Computed values

formula	symmetry	case	functional	remark	result
amorphous In-Ga-Zn oxide (In:Ga:Zn = 1:4:1)	-	O atom (neighbours Ga at 1.84 Å (which has 4 O), Ga at 1.88 Å (3 O), Ga at 2.12 Å (5 O); 2.75 Å from the defect) at an O vacancy with one H 2.2 Å away (charge 0; as H on metal; the missing O was bonded to 3 Ga; the metals nearest to the vacant site are Ga at 1.6 Å, Ga at 1.7 Å, Ga at 2.4 Å, Ga at 3.7 Å and Ga at 3.7 Å)	LAK on r²SCAN geometries	a learned potential made the glass; this form is never the stable one in HSE06	atomic s spin population ρs in the PAW sphere 0.004 electrons; p-projected spin density integrated over the atomic PAW sphere 0.052 electrons
hexagonal gallium nitride	-	arsenic–magnesium defect pair (AsN–MgGa), charge 0, spin 1/2, about C3v symmetry, nucleus: N with 3 Ga at 1.91 to 1.93 Å and 1 Mg at 2.00 Å, 3.24 Å from the atom with the most spin, mean of 3 alike	HSE06	-	p-projected spin magnetization within the atom's PAW sphere 0.045 electrons
polar orthorhombic (Pca21) ZrO2 with Er on 6.25% of the cation sites and compensating vacancies on 1.56% of the O sites	-	(001) film at 0% biaxial strain, one quasi-random Zr30Er2O63 cell, lowest unconstrained path found for polarization reversal in 32 formula units	r²SCAN+rVV10	4f levels left out	cell volume per cation at the saddle point 34.25 Å³; computed E_gap (at the transition state) 4.2 eV
V_O–N complex near the m-HfO2(001)/a-SiO2 interface	-	2.5 Å into the monoclinic HfO2 from interface 1	TASK	one site in one model; one charge is only metastable; includes a wider rearrangement of the stack; the same calculation in HSE06 missed its lab check	E(+5/+4) − Ev, m-HfO2 -0.24 eV
beta-Ga2O3	C2/m	N on O's site next to a vacancy of Ga, on the Ga site with 4 O neighbours at a mean 1.84 Å and the O site with 3 Ga neighbours at a mean 1.87 Å, net spin 2 μB at charge 0 and 1 μB at charge -1	HISS	one charge is never the lowest (negative U); the host also self-traps holes; such values missed their lab check	vertical emission energy for radiative hole capture at charge state -1 1.84 eV
gaseous GaMe(OAc)	-	name: (acetato)(methyl)gallium	binary-encounter-Bethe (BEB) theory on G0W0 levels//ωB97X-D3(BJ)	not checked against measurements	total electron impact ionisation cross-section at 50 eV 13.0 Å²; total electron impact ionisation cross-section at 70 eV 14.1 Å²; total electron impact ionisation cross-section at 100 eV 14.0 Å²; total electron impact ionisation cross-section at 200 eV 11.7 Å²; total electron impact ionisation cross-section at 500 eV 7.26 Å²; total electron impact ionisation cross-section at 1000 eV 4.55 Å²
ScCp2Cl adsorbed on Al/Sc-terminated Al3Sc(111) precovered with 10.3 Sc per nm²	-	2.03 nm² cell	RPBE//rev-vdW-DF2	the same calculation in rev-vdW-DF2 missed its lab check on clean surfaces; the program warned about an electronic state; an adsorbed state may be short-lived; it may split as it lands; it binds differently on the clean surface	shift in adsorption energy vs. the clean surface (positive if weaker) -1.15 eV
In-Zn-O in the amorphous phase (In:Zn at. ratio 2:1)	-	H atom (neighbours Zn at 1.77 Å (which has 4 O), In at 2.02 Å (5 O), In at 2.14 Å (4 O); nearest O at 2.35 and 2.55 Å) at an O vacancy with one H 3.1 Å away (charge 0; as H on metal; the missing O was bonded to 3 In and 1 Zn; the metals nearest to the vacant site are In at 1.8 Å, In at 2.2 Å, In at 2.2 Å, In at 3.4 Å and In at 3.5 Å)	LAK on r²SCAN geometries	not checked against measurements; a learned potential made the glass; the structure isn't a minimum in HSE06; this form is never the stable one in HSE06	¹H isotropic hyperfine coupling constant 104 MHz; A_min(¹H) (hyperfine principal value of smallest magnitude) 102 MHz; ¹H hyperfine interaction along the principal axis of second-strongest coupling 104 MHz; ¹H HFCC (largest-magnitude principal component) 107 MHz
gaseous BCl3(PMe3)	-	name: trichloro(trimethylphosphine)boron	binary-encounter-Bethe (BEB) theory on G0W0 levels//ωB97X-D3(BJ)	not checked against measurements	electron energy at the peak of the ionisation cross section 68 eV
Pd at the Mo/TiN coincidence phase boundary, (110) plane of Mo against the N-terminated (111) plane of TiN	-	substituting on the most open Mo site, one solute atom per 0.98 nm², matched at 14:13 surface cells, rotated by 0.8°, TiN strained by 0.2% and -2.7%	r2SCAN	not checked against measurements; an idealized interface, with no sites tried inside the TiN	energy of the segregated solute minus that of the solute on a substitutional site in bulk Mo -0.49 eV
amorphous In-Ga-Zn oxide (In:Ga:Zn = 1:3:6)	-	O atom (bonded to 1 Ga and 2 Zn; 3.47 Å from the defect) at an O vacancy holding one H (charge -1; as H on metal; the missing O was bonded to 1 Ga and 3 Zn; nearest metals Zn at 1.7 Å, Ga at 1.8 Å, Zn at 2.1 Å, Zn at 2.1 Å and Ga at 3.4 Å)	LAK on r²SCAN geometries	such values missed their lab check; a learned potential made the glass; it may ionize in a larger cell; metals trap two of the electrons, and in HSE06 such forms are almost never as stable as charge +1	¹⁷O QCC (C_Q) 4.25 MHz
lone Mo adatom at a square-microfaceted A step on Os(0001)	-	-	transition-state theory on RPBE with r²SCAN+rVV10's prefactor	the same calculation in r2SCAN+rVV10 missed its lab check on barriers	terrace hopping rate per path at 25 °C 43 s⁻¹; terrace hopping rate per path at 100 °C 6600 s⁻¹; terrace hopping rate per path at 250 °C 2e+06 s⁻¹; terrace hopping rate per path at 400 °C 4.9e+07 s⁻¹
clean C54 TiSi2(001) surface	-	C atom (bonded to H, O and 2 C; one of 4 alike) of intact adsorbed Ti(OiPr)4, coverage 0.64 per nm²	r²SCAN+rVV10	the thin slab distorts; the surface is metastable, as it has a lower form	d_C-H 1.10 angstrom; d_C-O 1.45 angstrom; min. C-C bond distance 1.51 angstrom; longest C–C bond length 1.52 angstrom; vertical distance above the highest heavy atom of the adsorbate-free surface 3.0 angstrom
layered hexagonal (held flat) ZnO with Be on 25% of the cation sites	-	clamped to the wurtzite phase's (0001) plane at -1% biaxial strain, one quasi-random Zn36Be12O48 cell	PBEsol	not checked against measurements	a lattice parameter 3.061 angstrom; lattice constant c 5.285 angstrom
reaction HI* → H* + I* on Ni-terminated δ-Ni2Si(100) (axes b < a < c) precovered with 6.7 I per nm²	-	1.05 nm² cell	r²SCAN+rVV10//rev-vdW-DF2	the same calculation in rev-vdW-DF2 missed its lab check on clean surfaces' barriers; the barrier may be too high, as the path starts above the reactants' lowest state; any barrier to entering the layer is left out; the saddle is mainly another motion than the bond's breaking	transition-state energy relative to the gas-phase reactant -0.34 eV
the reaction Ru(tmm)(CO)3* → Ru(CH2C(CH)CH2)(CO)3* + H* on Al-terminated RuAl(100) precovered with 22.3 Ru per nm²	-	1.61 nm² cell, tmm: trimethylenemethane	RPBE//rev-vdW-DF2	the program warned about an electronic state; the search may have missed a lower arrangement of the layer	transition-state energy relative to the gas-phase reactant -2.41 eV